Calculated properties

Calculations on Ba6AlSb2 in No. 189 with r2SCAN+rVV10 yield a μ_0M_s of 0.025 T and a spin polarization ratio at the Fermi level of 73 %. Calculations on Ti2TaAuC in No. 123 with DFT (r2SCAN) yield a μ_0M_s of 0.15 T and a spin polarization ratio at the Fermi level of 61 %. Calculations on Mg2CoRh5B2 in P4/mbm with DFT (r2SCAN) yield a μ_0M_s of 0.30 T and a spin polarization ratio at the Fermi level of -26 %. With DFT (r2SCAN), we obtain for Zr6RuIn2 in No. 189 a μ_0M_s of 0.034 T and a spin polarization ratio at the Fermi level of 9 %. With DFT (r2SCAN), we obtain for Hf2CrNi in No. 123 a μ_0M_s of 0.27 T and a spin polarization ratio at the Fermi level of -8 %. With DFT (r2SCAN), we obtain for CrMnFeGa in No. 216 a μ_0M_s of 0.006 T and a spin polarization ratio at the Fermi level of 91 %. With DFT (r2SCAN), we obtain for Ba3CaRhO6 in R-3c a μ_0M_s of 0.066 T. With r2SCAN+U, we obtain for Tl2NiInF6 in No. 225 a μ_0M_s of 0.074 T.